DFT results

Formula & System & Functional & Si-F distance at the transition state (a bond that the reaction forms) [Å] & F-I distance at the transition state (a bond that the reaction breaks) [Å] \\
\hline
H-terminated Si(111) (one H per surface Si atom) & etch step (*Si)3Si• + IF5(g) → (*Si)3SiF + IF4(g) (the dangling bond taking F from IF5), simulation box with 1.15 nm² in-plane area & r²SCAN+rVV10 & 2.55 & 1.92 \\